Within RPBE on rescaled PBEsol geometries, adsorbed H* on the (111) facet of Cu in #225 (H adsorbed at a mid-terrace hcp site, coordinated to 3 terrace Cu atoms, on unreconstructed stepped (557) with 12.4 Å terraces and close-packed, square-microfacet A steps, one H every 7.6 Å along the step direction) (remark: not checked against measurements) is found to have an energy relative to the most stable terrace site of 0.02 eV. Adsorbed atomic O on the (111) surface of Rh in Fm-3m (unreconstructed, with the A step (close-packed, with a square microfacet), on the vicinal (557) surface with terraces 13.1 Å wide, one O per 8.0 Å of step, with O at the step, in an hcp hollow, bonded to 2 Rh of the step's edge and 1 Rh of the terrace) was studied in r2SCAN+rVV10 on rescaled PBEsol geometries (remark: not checked against measurements; run without spin, though the metal is nearly magnetic), where its energy relative to the most stable terrace site equals -0.11 eV.